First-principles data

Ba₆Pt₂PdAu (#146), neutral interstitial Pd (Pdᵢ), 30-atom supercell, elemental reference states; HSE (remark: doubtful: it includes the strain energy of another functional's geometry); E_f: -0.91 eV
Ga₃AlN₂As₂ (#8), neutral interstitial Al (Alᵢ), 32-atom supercell, elemental reference states; r²SCAN; E_f: 0.84 eV
FePt₃ (#139), neutral Fe on the Pt site (Fe_Pt) (site 1 of 2), 32-atom supercell, Fe-rich conditions; PET-OMat-S (machine-learned potential); E_f: -0.66 eV
Nb₂AsP (#7), neutral interstitial F (Fᵢ), 32-atom supercell, elemental reference states; SG4 (remark: doubtful: it includes the strain energy of another functional's geometry); E_f: -0.90 eV
Sr₂Rh₄GeSb₃ (#115), neutral Rh on the Sb site (Rh_Sb) (4-fold site), 30-atom supercell, elemental reference states; GGA-PBEsol; E_f: 1.32 eV
MgCdS₂ (#156), neutral Mg vacancy defect (Vac_Mg) (site 2 of 3), 48-atom supercell, elemental reference states; LDA (remark: doubtful: it includes the strain energy of another functional's geometry); E_f: 6.10 eV
Pd2Au3In (Fddd), neutral Au interstitial, 36-atom cell, from the pure elements; SevenNet-0 (machine-learned potential); E_f: 2.56 eV
Sr5Tl3 (Fmmm), neutral H interstitial, 32-atom cell, Sr-rich; r²SCAN; E_f: -0.80 eV
HgZn₃S₄ (#160), neutral Hg on the Zn site (Hg_Zn) (site 2 of 6), 48-atom supercell, elemental reference states; LDA (remark: doubtful: it includes the strain energy of another functional's geometry); E_f: 0.82 eV
Sc8SiAs3Te4 (R-3m), neutral Si-on-Te antisite (site 2 of 2), 32-atom cell, from the pure elements; rVV10 (remark: doubtful: it includes the strain energy of another functional's geometry); E_f: 1.25 eV
Ta7Mo (Im-3m), neutral Mo-on-Ta antisite (next to 8 Ta), 32-atom cell, Ta-rich; GGA-PBEsol; E_f: -0.20 eV
NbN (#189), neutral Nb vacancy defect (Vac_Nb) (3-fold site), 36-atom supercell, N-rich conditions; LDA (remark: doubtful: it includes the strain energy of another functional's geometry); E_f: 2.05 eV
BaRhAl₆ (#123), neutral Ba vacancy defect (Vac_Ba), 32-atom supercell, elemental reference states; HSE (remark: doubtful: it includes the strain energy of another functional's geometry); E_f: 3.28 eV
Mg₃IrZn₈ (#156), neutral Zn vacancy defect (Vac_Zn) (site 3 of 4), 36-atom supercell, elemental reference states; r²SCAN+SOC (remark: doubtful: it includes the strain energy of another functional's geometry); E_f: 0.35 eV
Y4AlS3 (Cmmm), neutral Y vacancy (next to 2 Al and 4 S), 32-atom cell, from the pure elements; r²SCAN; E_f: 2.35 eV
Cs₂SrCdCl₆ (#225), neutral Sr vacancy defect (Vac_Sr), 40-atom supercell, elemental reference states; BLYP (remark: doubtful: it includes the strain energy of another functional's geometry); E_f: 9.24 eV